Simulation summary

## a 2-atom Mo cluster on 4H-SiC(0001), with one H on each top Si atom, lowest form found, including any reaction with the surface
HSE06+D3(BJ)//r2SCAN+rVV10 results
remark: the same calculation in r2SCAN+rVV10 missed its lab check; it reacts with the surface, and a lower structure may well be missing; the program warned about an electronic state
cluster binding energy per atom vs. separated adatoms on the surface (positive = bound): 1.22 eV